First-principles data

| crystal | functional | site energy difference (final site minus initial site) [eV] | migration barrier [eV] |
|---|---|---|---|
| Si diffusion step in model E of non-crystalline SiO2 subjected to +1.5% strain (O-Si⁴⁺-O route around site 32, Si-O-Si bridges at 120° and 133°) | PET-MAD (a learned potential) | 0.344 | 1.11 |